Calculated properties

With r2SCAN+rVV10, we obtain for the reaction Si-Si + H2O → Si-OH + H-Si of one molecule with one Si-Si bond in amorphous hydrogenated silicon with 10 at.% hydrogen content (simulated as H12Si108) (at one 2.34 Å bond picked as typical, with the attacked Si bonded to 4 Si, and the leaving Si to 4 Si at angles of 106°, 106° and 109° to the bond, before the molecule comes) (remark: a learned potential made the glass) a Bader charge of the attacked Si of 0.03 e and a Bader charge of the leaving Si of 0.00 e.